[r2SCAN ΔSCF on r2SCAN+rVV10 geometries] chlorinated (0001) surface of α-Al2O3 carrying 5.1 terminal (singly bonded) Cl and 5.1 bridging OH per nm², C atom (in C4H13N2Si; bonded to 3 H and N; C-N 1.45 Å; one of 2 alike) of the adsorbed product of the step O-H* + SiH(NMe2)3 → O-SiH(NMe2)2* + HNMe2, surface coverage 0.73 nm⁻² (remark: its lab check passed, but had no case like this; the product may have lower forms): binding energy E_b of the carbon 1s level with respect to the vacuum level of the surface without adsorbates (calibrated to one measured line) = 292.09 eV
[HSE06 on r2SCAN geometries] a-In-Ga-O (cation ratio In:Ga = 1:2), Ga atom (bonded to 5 O at 1.91 to 2.00 Å), melt-quench model no. 6, without defects (remark: such values missed their lab check; a learned potential made the glass): ⁷¹Ga NMR quadrupolar coupling parameter C_Q = -16.9 MHz
[r2SCAN on HSE06 geometries] zinc-blende GaAs (No. 216), Ag_{Ga} defect, charge -1, spin 1/2, about C1 symmetry, nucleus: As with 4 Ga at 2.45 to 2.47 Å, 3.95 Å from the atom with the most spin (remark: sensitive to the k-mesh; the isotropic part lacks core polarization; in a test radical the isotropic part was over 25% off the all-electron value): ⁷⁵As isotropic hfcc = 25.0 MHz, axial hyperfine interaction parameter b for ⁷⁵As (where A∥ = a + 2b) = 15.1 MHz
[HSE06 ΔSCF on r2SCAN+rVV10 geometries] bare Si0.5Ge0.5(100) slab with surface dimers buckled in a p(2 × 2) pattern, surface Si atom (bonded to 3 Ge, and to Cl of the adsorbate; 0.5 Å below the adsorbate-free surface's top heavy atom) beside reacted SiH2Cl2 (split into ClH2Si (on Ge) and Cl (on Si)), surface coverage 0.82 nm⁻² (remark: its lab check passed, but had no case like this; one random arrangement of the alloy; other products may be lower): binding energy E_b of the silicon 2p3/2 level with respect to the vacuum level of the surface without adsorbates (calibrated to one measured line) = 105.07 eV, binding energy offset of the silicon 2p3/2 photoemission peak from the substrate's own peak = 0.84 eV
[r2SCAN with a full core hole] amorphous Ga2O3, O atom (neighbours Ga at 1.83 Å (which has 4 O), Ga at 1.92 Å (4 O), Ga at 1.98 Å (5 O); 1.82 Å from the defect) at an O vacancy (charge +2; the missing O was bonded to 3 Ga; nearest metals Ga at 2.0 Å, Ga at 2.2 Å, Ga at 2.6 Å, Ga at 3.1 Å and Ga at 3.4 Å), 1 eV broadening, energy scale calibrated to ZnO's measured peak (remark: not checked against measurements; a learned potential made the glass): X-ray absorption cross-section σ at O K-edge peak 1 of 3 = 1.19 Mb, oxygen K-edge photoabsorption cross section at peak 2 of 3 = 0.83 Mb, absolute height of the 3rd of 3 oxygen K-edge absorption peaks = 0.42 Mb
[DFT (r2SCAN)] a-Ga-Zn-O (cation ratio Ga:Zn = 1:2), Ga atom (with a share of the trapped electrons; neighbours O at 1.89, 1.90 and 1.95 Å; nearest metal Zn at 2.34 Å; 1.94 Å from the defect) at an O vacancy (charge 0; the missing O was bonded to 2 Ga and 1 Zn; nearest metals Zn at 1.5 Å, Ga at 1.9 Å, Ga at 2.4 Å, Ga at 2.9 Å and Zn at 3.2 Å) (remark: a learned potential made the glass; includes a lasting rearrangement of the glass): n_s(defect) − n_s(no defect) within the same atom's sphere = 0.12
[HSE06 on r2SCAN geometries] amorphous In-Zn oxide (In:Zn = 1:2), O atom (bonded to 2 In and 2 Zn; 2.95 Å from the defect) at interstitial H (charge -1; as H on metal; nearest metals Zn at 1.6 Å, In at 2.2 Å, Zn at 2.4 Å, Zn at 3.1 Å and In at 3.3 Å) (remark: such values missed their lab check; a learned potential made the glass; usually not the lowest form at this charge): C_Q(¹⁷O) = -2.70 MHz
[r2SCAN+rVV10] an O vacancy near the interface of SiO2 on the polar faces of 4H-SiC, 3.1 Å into the amorphous SiO2 from interface 1, the Si face, (0001), of 4H-SiC against SiO2, total charge 0, reaction: Si-Si + a free H atom → Si• + H-Si, or a bridge of H (remark: one path at one site in one model; the reactants have a lower arrangement; not checked against measurements): reactant-state energy relative to the neutral site and a H atom in vacuum = 0.12 eV
[LAK on r2SCAN geometries] bulk AlP (F-43m) in which C substitutes for 6.25% of the P (N_C = 1.5×10²¹ cm⁻³), periodic neutral impurities, r2SCAN lattice of the undoped host, spin-orbit coupling neglected (remark: the same calculation in HSE06 missed its lab check): plasma effective mass of holes (undoped host, rigid bands, same carrier density) = 0.692 m₀, unscreened plasmon energy of the undoped host at matched hole density in the rigid-band approximation (RBA) = 1.74 eV
[r2SCAN+rVV10] diamond(100)-(2×1), with one H on each dimer atom, etch step (*C)2(*CH)CH + HF(g) → (*C)2(*CH)CF + H2(g) (HF replacing H), 1.01 nm² surface cell (remark: its k-points omit Γ, so the gap may be too wide): energy of the highest occupied state of the initial slab, referenced to vacuum = -4.66 eV, LUMO level of the slab before the etch step (E_vac = 0) = -0.30 eV, highest occupied orbital energy ε_HOMO of the slab relative to E_vac (post-step, any volatile product removed) = -4.96 eV
[rev-vdW-DF2] surface reaction SiF2_ads → SiF_ads + F_ads on C54-type TiSi2(131) terminated by both Si and Ti atoms (axis convention a < b < c): length of the breaking F-Si bond in the transition state = 2.11 Å, magnitude of the imaginary frequency at the transition state in the rigid-slab approximation = 158 cm-1, Q_ads^TS (Bader, net) = -0.68 e, ZPE difference between transition state and initial state = -0.02 eV
[DFT-PBEsol] hydroxylated monoclinic HfO2(-111), with 2.3 terminal OH and 2.3 bridging OH per nm², band of the C-H stretch of CH bonded to two C and Hf (10 modes per cell) at the reacting site after the step O-H* + HfCp2Cl2 → O-Hf(C5H5)2Cl* + HCl, 1.3 nm² cell (remark: such values missed their lab check in r2SCAN+rVV10; the product may have lower forms): intensity-weighted band centre (harmonic) = 3121 cm-1
[r2SCAN ΔSCF] InGaZnO4 (amorphous), O atom (neighbours Zn at 1.95 Å (which has 4 O), Ga at 1.95 Å (4 O), Zn at 1.97 Å (4 O), Ga at 2.03 Å (4 O); 2.38 Å from the defect) at an O vacancy holding one H (charge -1; as H on metal; the missing O was bonded to 2 Ga and 1 Zn; nearest metals Ga at 1.4 Å, Zn at 1.9 Å, Ga at 2.3 Å, Ga at 3.0 Å and Zn at 3.4 Å) (remark: not checked against measurements; a learned potential made the glass; it may ionize in a larger cell; metals trap two of the electrons, and in HSE06 such forms are almost never as stable as charge +1; without the cell's charged background, about 0.2 eV higher per unit of positive charge): O 1s binding energy relative to the average for oxygen in the defect-free film = 0.14 eV
[HSE06 on r2SCAN geometries] In-Ga-Zn oxide (amorphous, 1:2:1 metal atomic ratio), Ga atom (bonded to 4 O at 1.80 to 1.89 Å) (the higher in coupling of 2 such), melt-quench model no. 5, without defects (remark: such values missed their lab check; a learned potential made the glass): ⁷¹Ga NMR quadrupolar coupling parameter C_Q = 18.2 MHz
[ωB97M-V/SMD//B3LYP-D4] aqueous cleavage of the Ti-N bond of Ti(OOH)(OH)2-NHTi(OH)3 (a cluster model of titanium nitride in peroxide) by HCl, microsolvated by 3 additional H2O, c(preassociated etchant) = 1 mol/L, entering ligand first adds to the metal center (remark: this method missed its lab check; no saddle was found, so a constrained structure stands in for it; includes the metal's uptake of water; the metal may hold too few waters; forms with a further bridge, which can be much lower, were left out): G_rel(TS2) at 25 °C (Ti–N bond rupture, isolated reactants = 0) = -3.1 kJ mol⁻¹
[TASK on r2SCAN geometries] S_P-doped InAlP2 (P-4m2) at 6.25% site fraction, 1.4×10²¹ S/cm³, chemically ordered alloy, periodic neutral impurities, r2SCAN lattice of the undoped host, spin-orbit coupling neglected (remark: not checked against measurements): energy of the conduction valley at 0.21 along Γ→Z above the CBM, undoped host = 0.108 eV, doped-minus-undoped energy of the conduction valley at 0.21 of the way from Γ to Z relative to the conduction band edge = -0.016 eV, E_c(R) − E_CBM in the undoped host = 0.102 eV, Δ energy of the R conduction valley above the CBM, doped vs. undoped = -0.060 eV